{"compound": "Ta7N9", "space_group": "P321", "system": "(10-11) surface", "method": "r²SCAN", "WF [eV]": 3.53}